compound, space group, case, method, remark, formation energy [eV]
Zr2Nb2WC5, Cm, "neutral W_Nb (site 2 of 2), 30-site supercell, all Δμ = 0 relative to the elemental phases", r²SCAN, -, 1.44
Sr2PtH4, I4/mmm, "neutral Va_H (1-fold site), 35-site supercell, all Δμ = 0 relative to the elemental phases", r²SCAN, -, 1.65
AlPS2Se2, P222, "neutral Va_S, 24-site supercell, all Δμ = 0 relative to the elemental phases", LDA, doubtful: it includes the strain energy of another functional's geometry, 2.02
ordered In0.2Ga0.8As0.2Sb0.8, R3m, "neutral As_Sb (site 4 of 4), 30-site supercell, all Δμ = 0 relative to the elemental phases", PBEsol, -, -0.18
NaAlP2S6, Fdd2, "neutral Va_S (site 2 of 3), 40-site supercell, all Δμ = 0 relative to the elemental phases", r²SCAN+D4, -, 1.78
Sr8In2P, P-1, "neutral Va_Sr (7-fold site), 33-site supercell, all Δμ = 0 relative to the elemental phases", r²SCAN, -, 1.62
Ti2PtPdGe2, Pm, "neutral Pd-on-Pt antisite (site 3 of 4), 48-atom cell, from the pure elements", BLYP, doubtful: it includes the strain energy of another functional's geometry, 0.75
Sr2TlInI6, R3, "neutral Va_I (site 1 of 2), 30-site supercell, all Δμ = 0 relative to the elemental phases", LDA, doubtful: it includes the strain energy of another functional's geometry, 4.27
AgCu2, Fd-3m, "neutral Va_Ag, in the silver-rich limit, using a cell of 24 atoms", r²SCAN, -, 1.39
Ba2AgCu, R3m, "neutral Va_Ag, 28-site supercell, all Δμ = 0 relative to the elemental phases", PET-OMAD-S (machine-learned potential), -, 0.86
ZnTa2N4, Fd-3m, "neutral N vacancy, 28-atom cell, from the pure elements", MACE-MPA-0 (machine-learned potential), -, 2.49
Pt2Ni3Al5, P4/mmm, "neutral Va_Ni (8-fold site), 40-site supercell, all Δμ = 0 relative to the elemental phases", r²SCAN+rVV10, doubtful: it includes the strain energy of another functional's geometry, 1.09
ordered Sn0.25Ge0.75, C2, "neutral Va_Sn (site 1 of 2), in the tin-rich limit, using a cell of 36 atoms", LDA, doubtful: it includes the strain energy of another functional's geometry, 2.61
Mo3VS4Te4, Imm2, "neutral Mo vacancy (4-fold site), 24-atom cell, from the pure elements", LDA, doubtful: it includes the strain energy of another functional's geometry, 3.96
AlZrTaO6, P42nm, "neutral O vacancy (site 3 of 3), 36-atom cell, from the pure elements", MACE-MPA-0 (machine-learned potential), -, 5.10
ScMnF5, C2/c, "neutral Va_F (site 1 of 3), 28-site supercell, all Δμ = 0 relative to the elemental phases", r²SCAN+rVV10, -, 6.62
Pt6PdSn, P4/mmm, "neutral Va_Pt (next to 4 Pd and 8 Pt), 32-site supercell, all Δμ = 0 relative to the elemental phases", OFR2, doubtful: it includes the strain energy of another functional's geometry, 1.61
Hf4SSe7, Pm, "neutral Se vacancy (site 3 of 7), 24-atom cell, from the pure elements", r²SCAN+D3(BJ), -, 4.21
Sr2MnGe2O7 melilite, -, "neutral Ge_Sr, 48-site supercell, all Δμ = 0 relative to the elemental phases", AM05, doubtful: it includes the strain energy of another functional's geometry, 5.43
Cd2Zn4S3Te3, P3m1, "neutral Va_S (next to 1 Cd and 3 Zn), 48-site supercell, all Δμ = 0 relative to the elemental phases", PBEsol, -, 2.79
HfRuGa5, P4/mmm, "neutral C interstitial, 28-atom cell, from the pure elements", r²SCAN+SOC, -, 1.42
BiRu2AlO6, R3, "neutral Va_Ru (site 2 of 2), 40-site supercell, all Δμ = 0 relative to the elemental phases", PBEsol, -, -1.61
Ti5Nb5Si6, Cm, "neutral Va_Si (site 2 of 4), 48-site supercell, all Δμ = 0 relative to the elemental phases", LDA, doubtful: it includes the strain energy of another functional's geometry, 4.01
ordered In0.875Al0.125As0.625Sb0.375, Pm, "neutral In_As (site 3 of 5), 32-site supercell, all Δμ = 0 relative to the elemental phases", r²SCAN, -, 2.05
Cs2Lu2Bi2S, I4/mmm, "neutral Cs vacancy, 35-atom cell, from the pure elements", rMS-RPBEl, doubtful: it includes the strain energy of another functional's geometry, 1.27
Rb3Mn2Br7, I4/mmm, "neutral Va_Mn, 24-site supercell, all Δμ = 0 relative to the elemental phases", r²SCAN, not the ground state, 3.24
ordered Mg0.625Cd0.375S, P-4, "neutral Mg_Cd (site 2 of 2), 32-site supercell, all Δμ = 0 relative to the elemental phases", WC, doubtful: it includes the strain energy of another functional's geometry, -1.60
Mg2ScSbO6, R3, "neutral Sb vacancy, 40-atom cell, from the pure elements", HSE06, doubtful: it includes the strain energy of another functional's geometry, 13.24
Ba2Bi2O2Te3, C2/m, "neutral Va_Te (6-fold site), 27-site supercell, all Δμ = 0 relative to the elemental phases", r²SCAN, -, 2.15
ordered In0.5Ga0.5Se0.75Te0.25, Pm, "neutral Va_Se (site 2 of 6), 32-site supercell, all Δμ = 0 relative to the elemental phases", r²SCAN+D3(BJ), -, 2.67
YWN3, Cmcm, "neutral Va_N (4-fold site), 30-site supercell, all Δμ = 0 relative to the elemental phases", TM, doubtful: it includes the strain energy of another functional's geometry, 3.20
MgPd2Ga, P4/mmm, "neutral Ga_Pd, 32-site supercell, all Δμ = 0 relative to the elemental phases", r²SCAN, -, 1.31